Task: estimate the r2SCAN result for cubic perovskite BaRuO3.
Answer: mass density 7.35 g/cc, decomposition energy (negative if stable) 31 meV per atom, E_coh 5.39 eV atom⁻¹ and electronic density of states at the Fermi level N(EF) 0.25 per eV per atom

Q: What does HSE06 give for Na4MgIn2TiSe2S6 (C2/m)?
A: The average volume per atom is 20.8 Å³ per atom.